When GaN (P63mc) is measured, the defect level above the valence band is 0.29 eV (film, for C, donor, (+1/0) transition, C on N site, MOCVD p-type, DLTS), the defect level above the valence band is 0.29 eV (film, for C, donor level of C on N site, p-type, DLTS) and the defect level below the conduction band is 3.28 eV (for C, acceptor, C on N site related, n-type GaN, DLOS). When GaN (wurtzite, P63mc) is measured, the defect level above the valence band is 0.9 eV (for C, deep acceptor). hybrid DFT (HSE06) predicts that C on N's site in wurtzite GaN in P63mc (remark: a charge may not be stable; the host's gap may be too narrow; not checked against measurements) has a transition level ε(0/+1) measured from the VBM of 0.19 eV, a transition level ε(0/+1) measured down from the CBM of 3.02 eV, a transition level ε(-1/0) measured from the VBM of 0.79 eV and a transition level ε(-1/0) measured down from the CBM of 2.42 eV. harmonic transition-state theory on RPBE//rev-vdW-DF2 predicts that CH2CF2(ads) → CHCF2(ads) + H(ads) on the Ir(111) surface has a decadic logarithm of the forward rate coefficient in s⁻¹ at 200 °C of 9.2, a decadic logarithm of the forward rate coefficient in s⁻¹ at 300 °C of 9.8, a decadic logarithm of the forward rate coefficient in s⁻¹ at 400 °C of 10.3, a log10 of the reverse rate constant in s⁻¹ at 300 °C, per site at unit coverages of 8.5 and a common logarithm of the reaction probability per molecule striking the surface from the gas at 300 °C of -3.0. LAK on r2SCAN geometries gives a-InGaZnO (In:Ga:Zn = 1:3:2) (free of defects) (remark: such values missed their lab check; a learned potential made the glass) a mean size of the quadrupole coupling C_Q of ⁶⁷Zn (highest of 6 quenched samples) of 24.1 MHz, a scatter (1σ) of the mean size of the quadrupole coupling C_Q of ⁶⁷Zn (over 6 quenched samples) of 1.3 MHz, a mean size of the quadrupole coupling C_Q of ⁷¹Ga (mean over 6 quenched samples) of 16.1 MHz, a mean size of the quadrupole coupling C_Q of ⁷¹Ga (lowest of 6 quenched samples) of 14.4 MHz, a mean size of the quadrupole coupling C_Q of ⁷¹Ga (highest of 6 quenched samples) of 18.0 MHz and a scatter (1σ) of the mean size of the quadrupole coupling C_Q of ⁷¹Ga (over 6 quenched samples) of 1.3 MHz. r2SCAN+rVV10 predicts that the removal of one surface atom as RuOF4(g) on (0001) surface of ruthenium with a quarter monolayer of oxygen in a (2×2) array of hcp hollows, following uptake of 15.9 fluorine atoms per square nanometer (1.01 nm² supercell) (remark: not checked against measurements; a rebuilt layer, which a real surface needn't reach; an upper bound) has a removal energy of the most easily removed site found, with surface species providing any ligands of 3.37 eV. DFT (r2SCAN) predicts that a Zn atom (bonded to 5 O; to 4 O without the defect; 2.86 Å from the defect) at interstitial H (charge -1; as a hydroxyl; nearest metals Zn at 2.6 Å, In at 2.7 Å, In at 2.8 Å, Zn at 2.9 Å and In at 3.1 Å) in a-In-Zn-O (cation ratio In:Zn = 2:1) (remark: not checked against measurements; a learned potential made the glass; it may ionize in a larger cell; metals trap two of the electrons, and in HSE06 such forms are almost never as stable as charge +1; without the cell's charged background, about 0.2 eV higher per unit of positive charge; with the core hole its sign may differ) has a Zn 1s binding energy shift without final-state effects, relative to the Zn average in the defect-free film of 0.06 eV and a defect-induced initial-state shift in the Zn 1s binding energy of the same atom of -0.27 eV. r2SCAN on r2SCAN+rVV10 geometries gives an O-site vacancy at the (010)-plane 180° domain wall in Pca2₁ orthorhombic HfO2 (locally Pbca, tetragonal mode reversed, no shift of the polar layers, q = +2, 4-coordinate O site, defect at (0.25, 0.25, 0.25) in the nonpolar parent cell, 53 Å² of wall per defect) (remark: not checked against measurements; a lower form on the path isn't counted; uncorrected for its images' field, which can attract the wall) a domain-wall binding energy of the defect (positive = bound) of -0.003 eV. B3LYP-D4/C-PCM predicts that the second transition state in the aqueous cleavage of the Si-Si bond of Si(SiH3)2(OH)-SiH3 (a cluster model of silicon) by OH⁻ (1 further explicit water, etchant at 1 mol/L, associative path; at this point: Si-Si breaks) has a length of the Si–Si bond to the leaving group of 2.745 Å and an imaginary-mode frequency νi (magnitude) of 82 1/cm. rev-vdW-DF2 predicts that the reaction Ti(N(CH3)2)4* + H* → Ti(N(CH3)2)3* + HN(CH3)2* on Al-terminated γ-TiAl(110) (remark: this method puts whole depositions too far uphill) has a ΔrE for separately adsorbed species of -0.90 eV. r2SCAN+rVV10 predicts that a free-standing brookite TiO2 nanosheet with (210) faces and 3 cation layers (indices based on a 9.2 × 5.4 × 5.1 Å unit cell, bare surfaces) (remark: not checked against measurements; the k-mesh can miss a band edge) has a mean electron affinity χ of the two faces, referenced to the bulk conduction band minimum of 4.80 eV. B2GP-PLYP-D3(BJ)//ωB97X-D3(BJ) predicts that the gas-phase dissociative electron attachment e⁻ + GaClI2 → GaClI⁻ + I (remark: not checked against measurements) has a thermodynamic energy threshold E_thr at 0 K of -0.19 eV. DFT (r2SCAN) predicts that a Ga atom (bonded to 4 O; 3.69 Å from the defect) at an O vacancy holding one H (charge +1; as H on metal; the missing O was bonded to 1 Ga and 2 Zn; nearest metals Ga at 1.5 Å, Zn at 2.0 Å, Zn at 2.6 Å, Ga at 2.9 Å and Ga at 2.9 Å) in amorphous InGaZnO4 generated with a cooling rate of 3 K/ps (remark: not checked against measurements; a learned potential made the glass; includes a lasting rearrangement of the glass; without the cell's charged background, about 0.2 eV higher per unit of positive charge; with the core hole its sign may differ) has a Ga 1s binding energy shift without final-state effects, relative to the Ga average in the defect-free film of -0.09 eV and a defect-induced initial-state shift in the Ga 1s binding energy of the same atom of -0.03 eV. ωB97X-D3(BJ) predicts that gaseous i-Si4H10⁻ (doublet, anion of: isotetrasilane) has a center–ligand internuclear distance R(Si–H) of 1.509 Å, a shortest Si-Si distance (center to ligand) of 2.326 Å, a longest Si-Si distance (center to ligand) of 2.433 Å, a smallest H-Si-Si angle (at the central atom) of 99 degrees, a largest H-Si-Si angle (at the central atom) of 104 degrees and a smallest Si-Si-Si angle (at the central atom) of 96 degrees. DFT (r2SCAN) gives an O atom (bonded to 2 In and 2 Zn; 3.21 Å from the defect) at an O vacancy (charge 0; the missing O was bonded to 4 In; nearest metals In at 1.7 Å, In at 1.8 Å, In at 2.5 Å, Zn at 2.9 Å and In at 2.9 Å) in a-In-Zn-O (cation ratio In:Zn = 1:2) (remark: not checked against measurements; a learned potential made the glass; includes a lasting rearrangement of the glass; with the core hole its sign may differ) an O 1s binding energy shift without final-state effects, relative to the O average in the defect-free film of 0.12 eV and a defect-induced initial-state shift in the O 1s binding energy of the same atom of 0.23 eV. HSE06-D3(BJ)//r2SCAN+rVV10 predicts that the reaction O-H* + MoCl5 → O-MoCl4* + HCl at a full inhibitor layer of bis(dimethylamino)dimethylsilane (bound by SiMe2(NMe2)2 + 2 H* → SiC4H13N* + C2H7N; 2.0 per nm²), less one molecule per cell, on a-WO3 with 4.1 OH/nm² (W native oxide model) (surface cell area 1.46 nm²) (remark: not checked against measurements; a product has no bond to the surface, and might desorb; a surface atom is drawn up, over an unknown barrier; one patch of a glass that a learned potential made) has a reaction energy with the products still adsorbed, referenced to the separated reactants of -2.08 eV and a ΔE_rxn (separated reactants → separated products) of -1.91 eV. r2SCAN-D4//ωB97X-D3(BJ) predicts that the gas-phase addition of HCHO to MoO2F2 to form Mo(HCOO)(OH)F2 (remark: not checked against measurements) has a TS enthalpy at 298 K vs. separated reactants (triplet path, step 1 of 2) of 255.6 kJ/mol. r2SCAN ΔSCF on r2SCAN+rVV10 geometries gives a surface Ga atom (bonded to 3 O, and to S of the adsorbate; level with the adsorbate-free surface's top heavy atom; one of 2 alike) beside reacted EtSH (split into C2H5S (on Ga) and H (on O)) on bare (010) β-Ga2O3 (surface coverage 0.73 nm⁻²) (remark: its lab check passed, but had no case like this; the surface is metastable, as it has a lower form; its calibration, in a metal, may not carry over; other products may be lower) a Ga 2p3/2 BE (vs. E_vac of the adsorbate-free surface, one-point calibration to experiment) of 1122.94 eV.